compound & case & functional & remark & lowest principal static k-value & middle eigenvalue of the static dielectric tensor & largest principal static dielectric constant \\
\hline
TiO$_{2}$:Be,H (rutile, 1 Be_Ti + 2 H_i in 16 f.u.) & lowest in energy of the configurations sampled, zero-stress P1 structure, undistorted rutile axes a ≤ b, monodomain at 0 K with strain held fixed & DFT-PBEsol & the same calculation in r2SCAN+rVV10 missed its lab check; the rutile cell is partly reconstructed; the rutile cell can't hold a distortion that may lower it; the cell is polar, so this may be a frozen ferroelectric's response; undoped rutile TiO2 comes out much too soft & 101 & 114 & 307 \\
rutile-type TiO$_{2}$ with 1 Al on the Ti sublattice and 1 F on the O sublattice per 8-formula-unit cell & single-domain (110) film at 0 K, biaxial strain of +2%, lowest-energy atomic arrangement found, space group P1, ideal rutile basis with a ≤ b, constant-strain values & DFT (LDA) & the same calculation in r2SCAN+rVV10 missed its lab check; the cell is polar, so this may be a frozen ferroelectric's response; undoped rutile TiO2 comes out much too soft & 69.7 & 164 & 293 \\
8-formula-unit anatase TiO$_{2}$ cell containing 2 Er_Ti and 1 oxygen vacancy (V_O) & lowest in energy of the arrangements tried, relaxed to σ$_{ij}$ = 0, P1 space group, ideal anatase frame with a ≤ b, one domain, fixed-strain response at 0 K & DFT (LDA) & the same calculation in r2SCAN+rVV10 missed its lab check; the anatase cell is probably only metastable; the anatase cell is partly reconstructed & 14.4 & 20.7 & 22.5 \\
SrTiO$_{3}$ (perovskite, 4 f.u. cell, 1 Zr in place of Ti) & (001) film coherently strained to SrMoO$_{3}$, space group P1, pseudocubic axes a ≤ b, single domain, 0 K, constant strain & r2SCAN+rVV10 with PBEsol's Born charges and ε∞ & this method missed its lab check; for one orientation of the dopants; the cell is polar, so this may be a frozen ferroelectric's response; omits the quantum motion that keeps real SrTiO3 non-polar & 49.1 & 71.6 & 92.5 \\
BaTiO$_{3}$ (perovskite, 8 f.u. cell, 1 Hf in place of Ti) & fully relaxed, space group R3m, pseudocubic a ≤ b ≤ c, single-domain response at constant strain, 0 K & r2SCAN+rVV10 with PBEsol's Born charges and ε∞ & this method missed its lab check; the cell is polar, so this may be a frozen ferroelectric's response & 29.0 & 46.5 & 46.5 \\
rutile (001) TiO$_{2}$/HfO$_{2}$ SL & 1 and 1 cation planes in turn, stress-free, space group Cmm2, the ideal rutile cell's axes a ≤ b, single domain at 0 K and fixed strain & DFT-PBEsol & the same calculation in r2SCAN+rVV10 missed its lab check; the cell is polar, so this may be a frozen ferroelectric's response; its symmetry isn't settled; undoped rutile TiO2 comes out much too soft & 28.7 & 36.6 & 39.2 \\
perovskite SrTiO3 with 1 Sn for Ti in 8 formula units & stress-free, space group R3, pseudocubic axes a ≤ b ≤ c, single domain at 0 K and fixed strain & DFT (LDA) & the same calculation in r2SCAN+rVV10 missed its lab check; the cell is polar, so this may be a frozen ferroelectric's response; omits the quantum motion that keeps real SrTiO3 non-polar & 244 & 244 & 302 \\
perovskite-type SrTiO$_{3}$ with 1 Ti and 1 vacancy, both on the Sr sublattice, per 8 formula units & minimum-energy configuration among those sampled, fully optimized, Pm symmetry, a ≤ b ≤ c in pseudocubic notation, monodomain, clamped-cell response at 0 K & DFT (LDA) & the same calculation in r2SCAN+rVV10 missed its lab check; functionals give different space groups; the cell is polar, so this may be a frozen ferroelectric's response; omits the quantum motion that keeps real SrTiO3 non-polar & 28.8 & 57.5 & 156 \\
anatase TiO$_{2}$ supercell of 8 formula units with 4 In and 4 Ta substituting for Ti & lowest-energy configuration found, relaxed to zero stress, space group P2/c, parent anatase axes with a ≤ b, single domain at 0 K and constant strain & DFT (LDA) & the same calculation in r2SCAN+rVV10 missed its lab check & 10.3 & 11.8 & 13.0 \\
rutile TiO2 & (111) film at +3% biaxial strain, space group Cc, the ideal rutile cell's axes a ≤ b, single domain at 0 K and fixed strain & DFT (LDA) & the same calculation in r2SCAN+rVV10 missed its lab check; functionals disagree on how polar it is; the cell is polar, so this may be a frozen ferroelectric's response; undoped rutile TiO2 comes out much too soft & 117 & 180 & 890 \\
anatase TiO2 with 1 Si for Ti in 8 formula units & (001) film at -2% biaxial strain, space group P-42m, the ideal anatase cell's axes a ≤ b, single domain at 0 K and fixed strain & DFT-PBEsol & the same calculation in r2SCAN+rVV10 missed its lab check & 25.8 & 32.9 & 32.9 \\
Ruddlesden-Popper phase Sr$_{3}$Ti$_{2}$O$_{7}$ with 2 Pb substituted for Sr in a cell of 2 formula units & lowest arrangement found, stress-free, space group P-1, the ideal Ruddlesden-Popper cell's axes a ≤ b, single domain at 0 K and fixed strain & DFT (LDA) & the same calculation in r2SCAN+rVV10 missed its lab check & 57.1 & 64.1 & 141 \\
rutile polymorph of TiO$_{2}$ & film orientation: (111), strain: 25% of full match to WO$_{2}$, space group: C2/c, axes: ideal rutile cell with a ≤ b, single domain, temperature: 0 K, fixed strain & r2SCAN+rVV10 with PBEsol's Born charges and ε∞ & this method missed its lab check; undoped rutile TiO2 comes out much too soft & 156 & 162 & 329 \\
rutile TiO$_{2}$ with 2 Ti replaced by Al and 1 oxygen vacancy in a supercell of 16 formula units & min-energy config. found, (100) film, +1% biaxial strain, SG P1, ideal rutile axes, monodomain, 0 K, const. strain & r2SCAN+rVV10 with PBEsol's Born charges and ε∞ & this method missed its lab check; the rutile cell can't hold a distortion that may lower it; the cell is polar, so this may be a frozen ferroelectric's response; undoped rutile TiO2 comes out much too soft & 68.7 & 131 & 357 \\
perovskite SrHfO$_{3}$ with 1 Hf replaced by Nb and 1 O by N in a supercell of 8 formula units & minimum-energy configuration among those sampled, fully optimized, P1 symmetry, a ≤ b ≤ c in pseudocubic notation, monodomain, clamped-cell response at 0 K & r2SCAN+rVV10 with PBEsol's Born charges and ε∞ & this method missed its lab check; the cell is polar, so this may be a frozen ferroelectric's response & 27.1 & 31.7 & 34.0 \\
a (110) superlattice of rock-salt MgO and CaO & 3 and 1 cation planes in turn, stress-free, space group Pmmm, pseudocubic axes a ≤ b, single domain at 0 K and fixed strain & r2SCAN+rVV10 with PBEsol's Born charges and ε∞ & not checked against measurements; r2SCAN+rVV10 misses the rise in permittivity seen in real (Be,Mg)O films & 12.7 & 17.1 & 18.0 \\
perovskite SrTiO$_{3}$ supercell of 8 formula units with 1 Ti replaced by Sc and another 1 by Nb & T = 0 K, single domain, strain fixed at the zero-stress geometry, most favorable configuration found, SG Cm, pseudocubic a ≤ b ≤ c & DFT (LDA) & the same calculation in r2SCAN+rVV10 missed its lab check; a very soft mode makes the permittivity uncertain along one axis; functionals disagree over twofold along one direction; functionals give different space groups; the cell is polar, so this may be a frozen ferroelectric's response; omits the quantum motion that keeps real SrTiO3 non-polar & 108 & 339 & 2200 \\
rutile TiO2 & (110) film strained 50% of the way to the lattice of IrO2, space group Cmm2, the ideal rutile cell's axes a ≤ b, single domain at 0 K and fixed strain & DFT-PBEsol & the same calculation in r2SCAN+rVV10 missed its lab check; the cell is polar, so this may be a frozen ferroelectric's response; undoped rutile TiO2 comes out much too soft & 99.3 & 116 & 144 \\
a (100) superlattice of rutile TiO2 and SiO2 & 5 and 1 cation planes in turn, stress-free, space group P2/m, the ideal rutile cell's axes, single domain at 0 K and fixed strain & r2SCAN+rVV10 with PBEsol's Born charges and ε∞ & this method missed its lab check; undoped rutile TiO2 comes out much too soft & 48.6 & 86.6 & 176 \\
rutile TiO2 with 2 Y for Ti and 1 O vacancy in 8 formula units & lowest arrangement found, (110) film clamped to the lattice of MoO2, space group P1, the ideal rutile cell's axes a ≤ b, single domain at 0 K and fixed strain & r2SCAN+rVV10 with PBEsol's Born charges and ε∞ & this method missed its lab check; the rutile cell is partly reconstructed; functionals give different space groups; for one orientation of the dopants; undoped rutile TiO2 comes out much too soft & 11.9 & 25.8 & 27.8 \\
rutile TiO$_{2}$ with 2 Ti replaced by Y and 1 oxygen vacancy in a supercell of 8 formula units & minimum-energy configuration among those tried, (110) film with in-plane lattice fixed to IrO$_{2}$, SG Cm, ideal rutile axes a ≤ b, one domain, 0 K, constant strain & DFT-PBEsol & the same calculation in r2SCAN+rVV10 missed its lab check; the rutile cell is partly reconstructed; functionals disagree on how polar it is; for one orientation of the dopants; the cell is polar, so this may be a frozen ferroelectric's response; undoped rutile TiO2 comes out much too soft & 15.9 & 41.3 & 93.6 \\
SrTiO$_{3}$ (perovskite, 4 f.u. cell, 1 Ba in place of Sr) & (111) film at 0% biaxial strain, space group Pm, pseudocubic axes a ≤ b ≤ c, single domain at 0 K and fixed strain & r2SCAN+rVV10 with PBEsol's Born charges and ε∞ & this method missed its lab check; for one orientation of the dopants; the cell is polar, so this may be a frozen ferroelectric's response; omits the quantum motion that keeps real SrTiO3 non-polar & 102 & 205 & 292 \\
SrTiO$_{3}$ (perovskite, 4 f.u. cell, 1 Hf in place of Ti) & (110) thin film at an equibiaxial strain of +2%, P1 phase, pseudocubic coordinates with a ≤ b, single-domain response at fixed strain and 0 K & DFT (LDA) & the same calculation in r2SCAN+rVV10 missed its lab check; for one orientation of the dopants; the cell is polar, so this may be a frozen ferroelectric's response; omits the quantum motion that keeps real SrTiO3 non-polar & 47.9 & 93.9 & 146 \\
perovskite CaTiO$_{3}$ supercell of 8 formula units with 1 Ti replaced by Y and another 1 by Nb & minimum-energy configuration among those sampled, fully optimized, P1 symmetry, a ≤ b ≤ c in pseudocubic notation, monodomain, clamped-cell response at 0 K & r2SCAN+rVV10 with PBEsol's Born charges and ε∞ & this method missed its lab check; the cell is polar, so this may be a frozen ferroelectric's response; r2SCAN+rVV10 overestimates undoped CaTiO3's permittivity & 76.9 & 154 & 194 \\
perovskite SrTiO$_{3}$ supercell of 4 formula units with 1 Ti replaced by Mg and another 2 by Ta & lowest arrangement found, stress-free, space group P-1, pseudocubic axes a ≤ b ≤ c, single domain at 0 K and fixed strain & r2SCAN+rVV10 with PBEsol's Born charges and ε∞ & this method missed its lab check; functionals disagree over twofold along one direction; its symmetry isn't settled; omits the quantum motion that keeps real SrTiO3 non-polar & 130 & 186 & 209 \\
perovskite phase of GdAlO$_{3}$ & space group Pnma, unstressed, pseudo-cubic axes ordered a ≤ b ≤ c, fixed-strain monodomain response at 0 K & r2SCAN+rVV10 with PBEsol's Born charges and ε∞ & - & 16.8 & 17.9 & 18.0 \\
rutile-type TiO$_{2}$ with 1 Mg on the Ti sublattice and 2 F on the O sublattice per 8-formula-unit cell & lowest arrangement found, stress-free, space group C2/m, the ideal rutile cell's axes a ≤ b, single domain at 0 K and fixed strain & DFT (LDA) & the same calculation in r2SCAN+rVV10 missed its lab check; functionals disagree over twofold along one direction; undoped rutile TiO2 comes out much too soft & 42.5 & 93.1 & 141 \\
rutile-type TiO$_{2}$ with 1 In on the Ti sublattice and 1 Cl on the O sublattice per 8-formula-unit cell & most stable arrangement identified, unstressed, Cm (No. 8), ideal rutile frame with a ≤ b, mechanically clamped monodomain at 0 K & DFT-PBEsol & the same calculation in r2SCAN+rVV10 missed its lab check; the cell is polar, so this may be a frozen ferroelectric's response; undoped rutile TiO2 comes out much too soft & 22.2 & 49.6 & 176 \\
perovskite phase of CaHfO$_{3}$ & (110) thin film, 0% in-plane biaxial strain, P$\bar{1}$, pseudocubic setting with a ≤ b, single domain, clamped cell, 0 K & DFT-PBEsol & not checked against measurements & 25.0 & 26.9 & 45.7 \\
rutile TiO$_{2}$ with 2 Ti replaced by Y and 1 oxygen vacancy in a supercell of 8 formula units & 0% biaxially strained (001) film, most stable arrangement identified, orthorhombic Imm2, axes as in ideal rutile, taking a ≤ b, single-domain state at constant strain and 0 K & DFT-PBEsol & the same calculation in r2SCAN+rVV10 missed its lab check; undoped rutile TiO2 comes out much too soft & 14.1 & 45.3 & 46.4 \\
rutile polymorph of TiO$_{2}$ & film orientation: (111), strain: 50% of full match to MoO$_{2}$, space group: C2/c, axes: ideal rutile cell with a ≤ b, single domain, temperature: 0 K, fixed strain & DFT-PBEsol & the same calculation in r2SCAN+rVV10 missed its lab check; undoped rutile TiO2 comes out much too soft & 103 & 149 & 344 \\
a (101) superlattice of rutile TiO2 and SnO2 & 1 and 1 cation planes in turn, stress-free, space group Pc, the ideal rutile cell's axes, single domain at 0 K and fixed strain & DFT-PBEsol & the same calculation in r2SCAN+rVV10 missed its lab check; the cell is polar, so this may be a frozen ferroelectric's response; undoped rutile TiO2 comes out much too soft & 24.1 & 38.0 & 46.6 \\